DFT results

Compound & Space group & Case & measured & Theory & Remark & Result \\
\hline
orthorhombic CuGeO3 & Pmma & - & - & r2SCAN & not the ground state & largest spin moment on one atom 0.687 μB \\
BaAl2O4 & P21/m & - & BaAl2O4 (P63): formation enthalpy = -2326 kJ/mol, or -3.444 eV/atom & HSE06 & - & formation energy -3.1 eV per atom \\
In3AuBa & I4mm & - & - & PBEsol & - & density of states within about 0.2 eV of the Fermi level 0.406 states/eV per atom \\
Hf4SbAsP2 & P-6m2 & (11-20) slab, film thickness 3.7 Å & - & r2SCAN & - & surface energy 1.2 J/m² \\
In2AuPd & P-3m1 & (10-10) slab, film thickness 14.5 Å & - & HSE06 & - & density of states within about 0.2 eV of the Fermi level 0.323 states/eV per atom \\
UIr2Ge2 & P4/nmm & (100) surface, 8.3 Å film & - & PET-OMat-S (machine-learned potential) & not the ground state & surface energy 1.2 J/m² \\
β-W-type InNb3 & - & Re_In, substitution level 1/8 & - & HSE06 & doubtful & substitution energy -1.2 eV \\
Zr & Fm-3m & Ti_Zr, substitution level 1/27 & - & r2SCAN & - & lattice constant a 4.515 Å; mean distance from the doped site to its 12 nearest neighbours 3.156 Å; change in volume per atom -0.879 % \\
IrWNbO9 & P3 & V_O^× (next to 1 Nb and 1 W), supercell of 36 atoms & - & LDA & - & density of states within about 0.4 eV of the Fermi level 0.352 states/eV per atom \\
Al2In2PSb3 & Cmm2 & - & - & MACE-MPA-0 (machine-learned potential) & - & volume 30 Å³ per atom \\
NbTa2Ge2 & P4/mbm & (100) slab, film thickness 6.8 Å & - & vdW-DF2 & - & computed band gap 0.0 eV \\
Ca3Hf2TaN6 & C2/m & - & - & r²SCAN+SOC & - & density of states within about 0.4 eV of the Fermi level 0.156 states/eV per atom \\